Calculated properties

Formula & Space group & Case & Method & Result \\
\hline
RuTi & No. 221 & antimony diffusion by exchange with a vacancy, on the Ti sublattice, in a pair with one Ti vacancy & DFT (r2SCAN) & Bader charge on Sb in the most stable configuration 0.15 e; μ(Sb) in the lowest-energy state 0 Bohr magnetons; relaxation volume Ω_rel of the lowest-energy state -2.2 Å3; minimum Sb-Ru distance in the ground state 2.66 angstrom; minimum Sb-Ti distance in the ground state 3.06 angstrom \\
hafnium nitride (HfN) & No. 225 & antimony diffusion by exchange with a vacancy, on the Hf sublattice, in a pair with one Hf vacancy & DFT (r2SCAN) & net Bader charge of the Sb atom in the transition state -0.37 e; transition-state antimony magnetic moment 0 Bohr magnetons; transition-state relaxation volume 17.4 Å3; minimum Sb-N distance at the transition state 2.43 angstrom; minimum Sb-Hf distance at the transition state 2.75 angstrom \\